Relaxed structures from a DFT study of S substituting for Al at the coincidence interface of Al3Sc(111) with N-terminated wurtzite AlN(000-1)

They can include metastable forms and reference structures, such as a clean host or a free molecule. Learned potentials proposed many of the starting structures, and made any amorphous part.

A slab (Al132N52SSc27, net moment 6.4 μB), relaxed in r2SCAN with the first 42 atoms held:
212
Lattice="11.5584 0 0 -5.7792 10.0099 0 0 0 37.7" pbc="T T F"
N 8.093 0.797 13.529
N -0.288 1.554 13.53
Al 9.463 2.091 13.466
N 9.018 3.924 13.533
N 5.02 0.044 13.587
N 2.839 2.342 13.647
N 5.932 3.157 13.574
N 0.586 4.606 13.583
N 3.678 5.422 13.57
N 6.767 6.238 13.65
N -1.651 6.96 13.588
N 1.432 7.695 13.643
N 4.521 8.515 13.576
N -3.883 9.276 13.588
Al 3.24 0.523 14.183
Al 6.345 1.363 14.18
Al 1.031 2.829 14.208
Al 4.173 3.673 14.19
Al 7.252 4.425 14.202
Al -1.172 5.153 14.186
Al 1.919 5.875 14.188
Al 4.947 6.727 14.184
Al -3.413 7.491 14.183
Al -0.34 8.261 14.179
Al 2.761 9.023 14.195
Al 5.872 9.765 14.184
Al -2.12 7.066 16.731
Al -3.563 9.593 16.725
Al -0.656 9.577 16.728
Al 6.552 2.018 16.8
Al 0.74 2.106 16.828
Sc 3.612 2.074 16.824
Al 5.075 4.538 16.765
Al 7.989 4.525 16.83
Al -0.712 4.599 16.801
Al 2.209 4.629 16.763
Sc 6.587 7.032 16.822
Sc 0.801 7.121 16.827
Al 3.72 7.064 16.758
Al 2.271 9.589 16.826
Al 5.16 9.605 16.795
Sc 9.444 2.069 16.915
N 3.24 0.551 6.541
N 4.124 3.631 6.535
N 1.892 5.927 6.54
N 5.008 6.716 6.502
N -3.433 7.481 6.542
N -0.328 8.248 6.52
N 6.351 1.312 6.554
N 0.997 2.846 6.59
N 7.237 4.399 6.555
N -1.214 5.17 6.566
N 2.786 9.017 6.559
N 5.895 9.795 6.616
Al 5.07 0.016 6.836
N 9.461 2.09 6.815
Al 0.519 4.604 6.85
Al -1.601 6.952 6.843
Al 4.616 8.488 6.845
Al 8.087 0.833 6.874
Al -0.296 1.562 6.86
Al 2.733 2.363 6.864
Al 5.918 3.053 6.858
Al 9.06 3.909 6.875
Al 3.721 5.473 6.853
Al 6.728 6.216 6.852
Al 1.394 7.744 6.859
Al -3.929 9.295 6.878
N 4.981 0.037 8.81
Al 9.452 2.083 8.834
N 2.843 2.328 8.798
N 5.895 3.166 8.798
N 0.59 4.684 8.816
N 3.657 5.402 8.8
N 6.806 6.215 8.793
N -1.682 6.985 8.814
N 1.465 7.715 8.797
N 4.523 8.494 8.816
N -3.842 9.263 8.815
N 8.104 0.757 8.889
N 8.976 3.917 8.889
N -0.307 1.581 8.966
Al 6.318 1.326 9.183
Al 1.042 2.874 9.186
Al -1.202 5.192 9.195
Al 5 6.709 9.203
Al -0.334 8.254 9.206
Al 5.893 9.766 9.172
Al 3.244 0.541 9.296
Al 4.125 3.629 9.287
Al 7.218 4.434 9.29
Al 1.899 5.936 9.292
Al -3.424 7.479 9.296
Al 2.779 8.988 9.296
N 6.309 1.343 11.149
N 3.227 0.55 11.218
N 1.07 2.87 11.162
N 4.128 3.632 11.204
N 7.208 4.443 11.202
N -1.181 5.19 11.159
N 1.904 5.939 11.21
N 5.007 6.704 11.169
N -3.436 7.475 11.218
N -0.317 8.253 11.18
N 2.762 8.981 11.21
N 5.909 9.738 11.151
Al 8.073 0.78 11.544
Al -0.273 1.557 11.46
N 9.448 2.096 11.455
Al 5.014 0.041 11.64
Al 9.009 3.947 11.551
Al 0.578 4.636 11.643
Al -1.644 6.965 11.643
Al 4.556 8.501 11.638
Al 2.809 2.349 11.678
Al 5.908 3.13 11.656
Al 3.682 5.429 11.652
Al 6.768 6.224 11.681
Al 1.436 7.714 11.679
Al -3.891 9.273 11.657
Al 0.766 5.407 19.149
Sc 0.805 0.43 19.221
Al 3.676 0.389 19.168
Sc 6.567 0.366 19.221
Al 9.47 0.385 19.206
Al -0.662 2.931 19.205
Al 2.207 2.933 19.17
Al 5.122 2.894 19.151
Al 7.977 2.895 19.209
Sc -2.146 5.418 19.223
Sc 3.669 5.408 19.221
Al 6.545 5.381 19.173
Al -3.548 7.925 19.168
Al -0.683 7.911 19.166
Al 2.256 7.91 19.171
Al 5.122 7.923 19.151
Sc 0.782 3.751 21.548
Al 2.228 6.245 21.55
Sc -2.108 8.745 21.541
Al -0.656 1.24 21.571
Al 2.223 1.238 21.559
Al 5.116 1.23 21.555
Al 8.004 1.232 21.575
Al -2.114 3.743 21.572
Al 3.668 3.739 21.553
Sc 6.55 3.733 21.563
Al -3.558 6.241 21.557
Al -0.675 6.242 21.554
Al 5.117 6.239 21.555
Al 0.783 8.744 21.557
Sc 3.678 8.738 21.561
Al -4.993 8.752 21.554
Al 0.776 2.062 23.915
Sc 3.672 2.075 23.919
Al 6.567 2.076 23.947
Al -0.669 4.568 23.923
Al 2.229 4.577 23.908
Al 5.124 4.57 23.93
Al 8.008 4.571 23.926
Al -2.111 7.073 23.91
Sc 0.787 7.078 23.908
Al 3.674 7.082 23.924
Sc 6.556 7.077 23.92
Al -3.557 9.583 23.909
Al -0.655 9.587 23.91
Al 2.237 9.584 23.946
Al 5.121 9.588 23.923
Sc 9.451 2.07 23.96
Sc 3.661 5.416 26.237
Sc 0.786 0.401 26.28
Al 3.679 0.428 26.275
Sc 6.556 0.404 26.288
Al -0.696 2.881 26.347
Al 2.204 2.897 26.273
Al 5.134 2.909 26.32
Sc -2.101 5.399 26.272
Al 0.766 5.395 26.255
Al 6.581 5.376 26.29
Al -3.576 7.891 26.28
Al -0.637 7.909 26.254
Al 2.23 7.932 26.304
Al 5.113 7.937 26.296
Al 9.446 0.402 26.383
Al 7.981 2.903 26.386
Al 3.639 3.691 28.528
Al 2.164 6.247 28.547
Al 5.227 6.293 28.487
Sc -2.081 8.742 28.506
Sc 0.753 3.735 28.625
Al -0.641 6.276 28.598
Al 2.253 1.227 28.697
Al 5.17 1.228 28.732
Al -3.482 6.214 28.676
Al -4.948 8.751 28.703
Al 0.808 8.796 28.709
Al -0.677 1.204 28.843
Al 8.029 1.258 28.79
Al 9.42 3.681 28.795
Sc 3.694 8.662 28.815
Sc 6.467 3.806 28.988
Al 3.85 5.422 30.62
Al -0.805 4.777 30.893
Al 0.93 1.879 31.016
Sc 3.905 2.364 31.037
Sc 6.544 6.787 30.97
Sc 0.906 7.063 30.954
Al -2.05 7.162 31.002
Al 5.391 9.511 31.07
Al -3.445 9.561 31.062
Al -0.707 9.577 31.053
Al 1.685 4.315 31.55
S 5.719 4.369 31.59
